First-principles data

compound, space group, case, method, remark, result
double perovskite Sr2AlNbO6, -, "Rb replacing Sr (RbSr), 1/8 substitution", r2SCAN+D3(BJ), -, energy of substitution 5.33 eV
TiMnPtAl intermetallic, F-43m, "vanadium replacing Ti, 1/8 substitution", r2SCAN, -, lattice constant a 6.006 Å; average distance from the dopant site to its 8 nearest neighbors 2.569 Å; relative change in mean atomic volume -0.435 %
SrAu3Ag2 intermetallic, P6/mmm, "neutral Ag-on-Au antisite defect (AgAu), 36-atom supercell", rev-vdW-DF2, -, "near-Fermi-level density of states (DOS, window half-width ≈ 0.4 eV) 0.389 states/eV per atom"
WRh3 intermetallic, P6_3/mmc, "(10-10) surface, d_slab = 9.4 Å", PBEsol, -, work function φ 4.96 eV
Ru4Co5 intermetallic, I4/mmm, -, TM, doubtful: it includes the strain energy of another functional's geometry, E_f 0.19 eV atom⁻¹
In2GaSb3 (indium gallium antimonide), P2_1, -, r2SCAN, -, theoretical highest occupied to lowest unoccupied eigenvalue gap 0.035 eV
SrLaZn2Si2 (strontium lanthanum zinc silicide), -, "(11-20) surface slab, approximately 8 Å thick, indexed in the ordered unit cell, with Ce on the outermost La sites", PBEsol, -, work function φ 3.50 eV
MnIr2Ni6 intermetallic, P-1, -, PET-OMat-S (machine-learned potential), not the ground state; without LO-TO splitting, highest phonon wavenumber at q = 0 (without LO–TO splitting) 257 cm⁻¹